Computed values

Calculations on Cd substituting for Au in YAu4 (C2/m) (1 in 24) with r2SCAN+SOC yield a DOS near EF (about ±0.4 eV) of 0.245 states/eV per atom.
With PBEsol, we obtain for a neutral Rh-site vacancy (site 2 of 5) in tetragonal AlCuRh₁₄ (P4/mmm) (32-atom host supercell) a DOS near EF (about ±0.4 eV) of 1.315 states/eV per atom.
With revTPSS, we obtain for Mo substituting for Ti (site 3 of 3) in Ti5Ir3 (P4/mmm) (1 in 20) a DOS near EF (about ±0.4 eV) of 0.814 states/eV per atom.
With r2SCAN, we obtain for Zn substituting for Fe (next to 3 Co, 7 Fe and 4 Ga) in Fe4CoGa2 (R-3m) (1 in 16) a DOS near EF (about ±0.4 eV) of 0.593 states/eV per atom, a spin polarisation of the electronic states near the Fermi level of -43.37 %, a total magnetization of the cell of 43.65 Bohr magnetons and a maximum spin magnetic moment on a single atom of 2.749 Bohr magnetons.
With r2SCAN, we obtain for a Sb substitutional on Bi in orthorhombic BiNi₂ZrSc₄ (Fmmm) (1/4 substitution) a DOS near EF (about ±0.4 eV) of 0.945 states/eV per atom.
With r2SCAN+rVV10, we obtain for the neutral H interstitial in tetragonal Cr₂MoNbC₂ (P4mm) (24-atom host supercell) a DOS near EF (about ±0.4 eV) of 0.612 states/eV per atom.
With HSE06, we obtain for tetragonal InCd₆CuO₈ (P4̄2m) a DOS near EF (about ±0.4 eV) of 0.098 states/eV per atom, a spin polarisation of the electronic states near the Fermi level of -32.47 % and a maximum spin magnetic moment on a single atom of 0.749 Bohr magnetons.
With BEEF-vdW, we obtain for a Mn substitutional on Ta in rhombohedral NiV₃Ta₂ (R3̄m) (1/8 substitution) a DOS near EF (about ±0.4 eV) of 1.125 states/eV per atom, a spin polarisation of the electronic states near the Fermi level of -1.45 %, a total magnetization of the cell of 2.594 Bohr magnetons and a maximum spin magnetic moment on a single atom of 2.817 Bohr magnetons.
With PBEsol, we obtain for orthorhombic VTiO₄ (Pmc2₁) a DOS near EF (about ±0.4 eV) of 0.246 states/eV per atom, a spin polarisation of the electronic states near the Fermi level of 66.31 %, a G_Hill of 23.77 GPa, an E_Hill of 59.78 GPa, a maximum spin magnetic moment on a single atom of 0.768 Bohr magnetons and a Voigt-Reuss-Hill Poisson ratio ν_VRH of 0.258.
With HSEsol, we obtain for a Sn substitutional on Sb in rhombohedral Nb₂CSb (R3̄m) (1/13 substitution) a DOS near EF (about ±0.4 eV) of 0.505 states/eV per atom.
With HSE06, we obtain for Nb5S2 (P-1) a DOS near EF (about ±0.4 eV) of 0.540 states/eV per atom.
With HSE06, we obtain for trigonal InTi₃S₆ (P3̄m1) a DOS near EF (about ±0.4 eV) of 0.289 states/eV per atom.
With LDA, we obtain for a neutral Ag-site vacancy in tetragonal Ag₄Au₅ (I4/mmm) (27-atom host supercell) a DOS near EF (about ±0.4 eV) of 0.259 states/eV per atom.
Calculations on a neutral In vacancy in IrInO4 (P2/c) (24-atom cell) with HSE06 (remark: doubtful: a missing or small moment may come from starting with too little spin, or none) yield a DOS near EF (about ±0.4 eV) of 0.316 states/eV per atom.
With HSE06, we obtain for a P substitutional on N in inverse perovskite InSc₃N (1/8 substitution) a DOS near EF (about ±0.4 eV) of 0.398 states/eV per atom.
With PBEsol, we obtain for Zr2Te3Se (Cm) a DOS near EF (about ±0.4 eV) of 0.306 states/eV per atom, a G_Hill of 39.48 GPa, an E_Hill of 100.5 GPa, a Γ-point frequency of the computational cell's topmost phonon branch of 224.0 1/cm, a mixing enthalpy with respect to C2/m ZrTe₂ and C2/m ZrSe₂ of -7.602 meV atom⁻¹ and a Voigt-Reuss-Hill Poisson ratio ν_VRH of 0.273.
With LDA, we obtain for a neutral Sc-site vacancy in cubic SnSc₃O (Pm3̄m) (35-atom host supercell) a DOS near EF (about ±0.4 eV) of 0.917 states/eV per atom.
With HSE03, we obtain for the neutral O interstitial in monoclinic Ag₃Pt₅ (Cm) (32-atom host supercell) a DOS near EF (about ±0.4 eV) of 0.550 states/eV per atom.
With r2SCAN+rVV10, we obtain for a neutral Ni vacancy (site 1 of 3) in CrRh2Ni5 (Pbam) (32-atom cell) a DOS near EF (about ±0.4 eV) of 1.301 states/eV per atom, a spin polarisation of the electronic states near the Fermi level of -3.84 % and a maximum spin magnetic moment on a single atom of 2.095 Bohr magnetons.
With HISS, we obtain for Nb4Cr3 (P6/mmm) a DOS near EF (about ±0.4 eV) of 0.572 states/eV per atom.
With r2SCAN+rVV10, we obtain for hexagonal AlAu₂Ca (P6₃/mmc) a DOS near EF (about ±0.4 eV) of 0.366 states/eV per atom.
With HSE06, we obtain for a B substitutional on C (next to 3 Si and 1 Ti) in trigonal Ti₂NbSi₂C₅ (P3m1) (1/15 substitution) a DOS near EF (about ±0.4 eV) of 0.216 states/eV per atom.
Calculations on orthorhombic MoNb₃Zr₂N₆ (Amm2) with HSE06 yield a DOS near EF (about ±0.4 eV) of 0.259 states/eV per atom.
With HSE06, we obtain for a neutral Au-on-Mg antisite in Mg2Y3Au3Zn (Cm) (27-atom cell) a DOS near EF (about ±0.4 eV) of 0.601 states/eV per atom.